BaAuSF (space group Cmme); G0W0 with spin-orbit coupling; calculated bandgap: 2.64 eV
KAu5 (space group P6/mmm); r²SCAN, from the Fermi surface; direction-averaged plasma frequency: 5.60 eV
LiMgPt2 (space group Fm-3m); r2SCAN meta-GGA; ρ$_{ph}$(300 K) along the best-conducting direction (r2SCAN): 3.38 uOhm cm; r2SCAN electrical resistivity anisotropy ratio (max/min): 1; ρ$_{ph}$(77 K) from Ziman's formula with r2SCAN: 0.68 uOhm cm; phonon-limited (1/ρ)(dρ/dT) at room temperature from r2SCAN: 0.356 % per K; r2SCAN Drude scattering time τ at room temperature: 26.8 fs; Drude plasma frequency calculated with r2SCAN: 7.36 eV
CdGeO3 ilmenite (space group R-3); rev-vdW-DF2; calculated bandgap: 1.54 eV
monoclinic Cs$_{5}$F$_{29}$Hg$_{6}$Sn$_{5}$ (space group P2/m); HSE06 hybrid DFT; calculated direct gap E$_{g}$^dir: 3.58 eV
Ta2TeSe (space group R3m); optB86b-vdW; formation enthalpy: -0.36 eV per atom
cubic CuGaPdRh (space group F$\bar{4}$3m); GGA-PBEsol; ρ(300 K): 3.5 uOhm cm
BaCoRuAs2 (space group I-4m2); r2SCAN meta-GGA; atomic volume: 20.5 Å^3/atom
trigonal HfN$_{2}$Zn (space group P3m1); r2SCAN meta-GGA; minimum directional electron effective mass: 0.75 m_e; largest principal value of the conduction-band effective mass tensor: 4.33 m_e; m*$_{DOS}$,e: 7.40 m_e; energy of the next band above the CBM at the same k-point, relative to the CBM: 2.08 eV; minimum energy separation to the next conduction band for states near the CBM: 1.73 eV; hole effective mass in the lightest direction: 0.44 m_e
monoclinic CsO$_{6}$ScSn$_{2}$ (space group P2/m); r²SCAN+rVV10; atomic volume: 16.7 Å^3/atom
trigonal AsClGa (space group P$\bar{3}$m1); r²SCAN+rVV10; VB1–VB2 splitting at the VBM: 0.00 eV; minimum energy separation to the next conduction band for states near the CBM: 0.67 eV; smallest separation ΔE$_{min}$ to the next band for near-edge hole states: 0.00 eV; mean in-plane effective mass of electrons m$_{e}$*: 0.11 m_e
La2IrI (space group R-3m); phonons alone in PBEsol, at 300 K; electron mean free path λ (300 K): 11.6 nm
tetragonal O$_{4}$Ra$_{2}$Ti (space group I4/mmm); HSE06 hybrid DFT; formation enthalpy: -2.93 eV per atom
delafossite CuO$_{2}$Sc (space group R$\bar{3}$m); r²SCAN with independent particles and HSE06's gap; independent-particle electronic dielectric constant: 4.81; Abbe number (ν$_{d}$): 14.8; spread of the absorption onset energy E$_{onset}$ between polarisations: 0.00 eV; absorption coefficient at 589 nm: 0.00 per μm
trigonal Cu$_{4}$I$_{3}$LuSe$_{2}$ (space group P3m1); HSE06 hybrid DFT; magnetization M: 0.00 μ_B/atom
L21 Cu$_{2}$InSc; isotropic Eliashberg theory in PBEsol; superconducting transition temperature from isotropic Eliashberg theory: 0.0 K
SnPO3F (space group Pnma); HSE06 hybrid DFT; calculated direct gap E$_{g}$^dir: 4.91 eV
tetragonal Ni$_{2}$Si$_{2}$Ti (space group I4/mmm); r2SCAN meta-GGA; formation enthalpy: -0.65 eV per atom
cubic Al$_{2}$LiOs (space group Fm$\bar{3}$m); r2SCAN meta-GGA; magnetization M: 0.00 μ_B/atom
tetragonal C$_{4}$CdMgN$_{4}$S$_{4}$ (space group I$\bar{4}$); DD-r²SCANH with spin-orbit coupling; excess of the smallest direct bandgap over the fundamental bandgap at the DD-r2SCANH level: 0.13 eV
orthorhombic LiMg$_{2}$N$_{4}$Tc (space group Pmn2$_{1}$); r2SCAN meta-GGA; calculated bandgap: 2.45 eV
trigonal Ga$_{25}$N$_{25}$Na$_{9}$ (space group P3m1); r2SCAN meta-GGA; atomic volume: 13.9 Å^3/atom
ZnIn2S4 (space group P3m1), start: r²SCAN; GW (G0W0@r²SCAN); calculated bandgap: 1.36 eV [experimental value: ZnIn2S4 (phase not stated): optical gap 2.47 eV (powder, direct Tauc plot, sample DI-120 prepared at 120 C, diffuse reflectance)]
NaTiF5 (space group Immm); PBEsol, of the electrons alone, at long wavelengths; refr. index: 1.484; birefringence: 0.015